argutite (GeO2), complex of the O vacancy and Ga incorporated on the Ge sublattice (V_O–Ga_Ge), charge 0, spin 1/2, about Cs symmetry, nucleus: O with 3 Ge at 1.85 to 1.94 Å, 3.32 Å from the atom with the most spin, mean of 2 alike by HSE06 (remark: this charge is never the stable one) => l = 1 component of the spin population in the atom's PAW sphere 0.013 electrons
HfZrO4 (Pc), complex of Ti incorporated on the Hf sublattice and Al incorporated on the Zr sublattice (Ti_Hf–Al_Zr), polar orthorhombic phase, Hf and Zr in alternate (001) planes, charge -2, spin 1/2, about C1 symmetry, nucleus: O with 1 Ti at 2.02 Å and 2 Zr at 2.03 to 2.15 Å, 2.02 Å from the atom with the most spin by HSE06 => l = 1 component of the spin population in the atom's PAW sphere -0.006 electrons
alpha-Al2O3 (R-3c), complex of the O self-interstitial and Hf incorporated on the Al sublattice (O_i–Hf_Al), charge 0, spin 1/2, about C1 symmetry, nucleus: O with 2 O at 1.88 to 2.12 Å, 2 Al at 1.89 to 1.91 Å and 1 Hf at 2.08 Å, part of the defect, 1.88 Å from the atom with the most spin by HSE06 (remark: this charge is never the stable one) => l = 1 component of the spin population in the atom's PAW sphere 0.348 electrons
β-Ga2O3, complex of In incorporated on the Ga sublattice and Fe incorporated on the Ga sublattice (In_Ga–Fe_Ga), charge 0, spin 5/2, on the Ga site with 6 O at a mean 2.00 Å and the Ga site with 6 O at a mean 2.00 Å, about C1 symmetry, nucleus: O with 3 Ga at 1.86 to 2.09 Å and 1 Fe at 2.07 Å, 2.07 Å from the atom with the most spin by HSE06 => l = 1 component of the spin population in the atom's PAW sphere 0.067 electrons
h-BN, complex of a H interstitial defect and O incorporated on the N sublattice (H_i–O_N), at the measured lattice, charge +1, spin 1/2, about Cs symmetry, nucleus: N with 3 B at 1.44 to 1.46 Å, 2.16 Å from the atom with the most spin, mean of 2 alike by HSE06 => l = 1 component of the spin population in the atom's PAW sphere 0.098 electrons
monoclinic ZrO2 (P21/c), Ga on Zr's site next to a vacancy of O, charge +2, spin 1/2, on the O site with 3 Zr at a mean 2.09 Å, about C1 symmetry, nucleus: O with 3 Zr at 2.02 to 2.26 Å, 2.54 Å from the atom with the most spin by HSE06 => l = 1 component of the spin population in the atom's PAW sphere 0.068 electrons
AlN, complex of Ca incorporated on the Al sublattice and Ca incorporated on the Al sublattice (Ca_Al–Ca_Al), charge -1, spin 1/2, about Cs symmetry, nucleus: N with 4 Al at 1.88 to 1.91 Å, 2.89 Å from the atom with the most spin, mean of 2 alike by HSE06 => l = 1 component of the spin population in the atom's PAW sphere 0.013 electrons
wurtzite GaN (P63mc), O on N's site next to a vacancy of N, charge +1, spin 1/2, about Cs symmetry, nucleus: N with 4 Ga at 1.94 Å, 4.83 Å from the atom with the most spin, mean of 2 alike by HSE06 => l = 1 component of the spin population in the atom's PAW sphere 0.025 electrons
α-quartz SiO2 (P3221), Ag incorporated on the Si sublattice (Ag_Si), charge +1, spin 1, about C1 symmetry, nucleus: O with 2 Si at 1.60 to 1.62 Å, 5.35 Å from the atom with the most spin by HSE06 (remark: a lower, rearranged state exists; may be spin-contaminated) => l = 1 component of the spin population in the atom's PAW sphere 0.052 electrons
rutile (TiO2), complex of Ga incorporated on the Ti sublattice and Ga incorporated on the Ti sublattice (Ga_Ti–Ga_Ti), charge -1, spin 1/2, about C2 symmetry, nucleus: Ti with 6 O at 1.82 to 2.16 Å, 2.16 Å from the atom with the most spin by HSE06 (remark: this charge is never the stable one) => l = 1 component of the spin population in the atom's PAW sphere -0.003 electrons, d contribution to the site's PAW-sphere spin magnetisation -0.017 electrons
HfO2 (Pca21), Mg on Hf's site next to Ti on Hf's site, charge -1, spin 1/2, about C1 symmetry, nucleus: O with 1 Mg at 2.08 Å and 2 Hf at 2.24 to 2.25 Å, with the most spin by HSE06 (remark: this charge is never the stable one; the electron may be partly the host's own) => l = 1 component of the spin population in the atom's PAW sphere 0.678 electrons
cubic Y2O3 (Ia-3), Ti incorporated on the Y sublattice (Ti_Y), charge +2, spin 1/2, on the Y site with 6 O at a mean 2.28 Å, about C1 symmetry, nucleus: O with 1 Ti at 1.94 Å and 3 Y at 2.41 to 2.51 Å, 2.98 Å from the atom with the most spin by HSE06 => l = 1 component of the spin population in the atom's PAW sphere 0.027 electrons
hexagonal La2O3 (P-3m1), complex of the O self-interstitial and Zr incorporated on the La sublattice (O_i–Zr_La), charge +2, spin 1/2, about C1 symmetry, nucleus: O with 1 Zr at 2.10 Å, 1 O at 2.41 Å and 3 La at 2.52 to 2.57 Å, 2.41 Å from the atom with the most spin by HSE06 => l = 1 component of the spin population in the atom's PAW sphere 0.108 electrons
MgO (Fm-3m), B on Mg's site next to Ti on Mg's site, charge 0, spin 3/2, about C1 symmetry, nucleus: O with 4 Mg at 1.97 to 2.08 Å and 1 Ti at 2.08 Å, 2.08 Å from the atom with the most spin by HSE06 (remark: a state with opposed spins is lower; the ground state is unsure) => l = 1 component of the spin population in the atom's PAW sphere 0.024 electrons
HfSiO4 (I41/amd), complex of a H interstitial defect and F incorporated on the O sublattice (H_i–F_O), charge -1, spin 1/2, about C1 symmetry, nucleus: O with 1 Si at 1.67 Å and 2 Hf at 2.09 to 2.14 Å, 4.73 Å from the atom with the most spin by HSE06 (remark: this charge is never the stable one) => l = 1 component of the spin population in the atom's PAW sphere 0.003 electrons
InGaZnO4 (P2/m), complex of N incorporated on the O sublattice and N incorporated on the O sublattice (N_O–N_O), Ga and Zn ordered in rows, charge +2, spin 1, on the O site with 2 Ga and 2 Zn at a mean 1.99 Å and the O site with 3 In and 1 Zn at a mean 2.12 Å, about C1 symmetry, nucleus: O with 2 Ga at 1.90 to 1.96 Å and 2 Zn at 2.02 to 2.10 Å, 3.64 Å from the atom with the most spin by HSE06 (remark: the ground state is unsure) => l = 1 component of the spin population in the atom's PAW sphere 0.011 electrons